Computed values

formula  space group  case  theory  remark  result
ordered Hf0.5Zr0.5O2  Pc  substitutional carbon on the oxygen site complexed with substitutional strontium on the hafnium site (CO–SrHf), polar orthorhombic phase, Hf and Zr in alternate (001) planes, charge 0, on the O site with 2 Zr at 2.04 to 2.16 Å and 1 Hf at 2.13 Å, atom: Sr with 7 O at 2.26 to 2.87 Å, part of the defect  PBEsol ΔSCF on r2SCAN geometries  such values missed their lab check, which had only other elements  core-level Sr 3d binding-energy shift (relative to Sr on Hf's site at charge -2) 0.64 eV
monoclinic zirconium oxide  P21/c  substitutional gallium on the zirconium site complexed with substitutional strontium on the zirconium site (GaZr–SrZr), charge -3, atom: Sr with 7 O at 2.30 to 2.54 Å, part of the defect  r2SCAN ΔSCF  such values missed their lab check, which had only other elements  core-level Sr 3d binding-energy shift (relative to Sr on Zr's site at charge -2) 0.14 eV; initial-state part of the Sr 3d shift (relative to Sr on Zr's site at charge -2) 0.12 eV; final-state (screening) part of the Sr 3d shift (relative to Sr on Zr's site at charge -2) 0.02 eV